Computed values

Ca2SnPbAsP (Pm), 2 + 2 superlattice / PET-OMAD-S (machine-learned potential) / mean atomic volume 26.6 Å³/atom
GdYIn2Al4 (P4/mmm), 1:1 superlattice / PBEsol / isotropic aggregate V_S 3.077 km s⁻¹ / Debye temperature derived from elastic moduli 368.9 K
Nb2Pd3Pt3 (Pmmn), 2 + 2 superlattice / MACE-MPA-0 (machine-learned potential) / formation enthalpy -0.56 eV atom⁻¹
CoPt3 (Pm-3m) / HSE06 (remark: doubtful: it includes the strain energy of another functional's geometry) / formation enthalpy -0.37 eV atom⁻¹
K2BrCl (P4/nmm), 2 + 2 superlattice / SCAN+rVV10 / theoretical VBM–CBM gap 5.18 eV
Mg4Co2Zn3Cd3 (R-3m), 1:1 superlattice / PBEsol / near-Fermi-level density of states (DOS, window half-width ≈ 0.4 eV) 0.528 states/eV per atom / spin polarization near the Fermi level -11.94 % / max. atomic spin moment m_s 0.581 μ_B
MoN2 (P-6m2) / HSE06 / mean atomic volume 9.3 Å³/atom
Ca2LaScCu2Se6 (Pm), 1:1 superlattice / PBEsol (remark: doubtful) / harmonic mean of the directional hole effective masses 0.771 m0
CaMg2Se3 (P-3m1) / r2SCAN / mean atomic volume 22.3 Å³/atom
Sc4AuCuAgCd (R-3m), 2 + 2 superlattice / optPBE-vdW / near-Fermi-level density of states (DOS, window half-width ≈ 0.4 eV) 0.976 states/eV per atom
Zr4TeSe (C2/m) / HSE06 / theoretical VBM–CBM gap 0.00 eV
CaNiPdGeSi (Pma2), 2:2 superlattice / HSE06 / mean atomic volume 16.9 Å³/atom
SmOBr (P4/nmm) / HSE06+D3(BJ) (remark: doubtful) / theoretical VBM–CBM gap 3.12 eV
LaLuK2F8 (P4/mmm), 2:2 superlattice / PBEsol / formation enthalpy -3.68 eV atom⁻¹
Pd2AuZn (P4/mmm) / r2SCAN / a-axis lattice constant 4.110 Å / unit cell dimension c 3.609 Å / ρ 12.94 g/cm³ / average nearest-neighbor distance 2.735 Å / mean nearest-neighbour (NN) distance of palladium for a coordination number of 12 2.792 Å
Sc2AlGaN4 (Pm), 3 + 3 superlattice / PBEsol (remark: doubtful) / harmonic mean of the directional hole effective masses 1.560 m0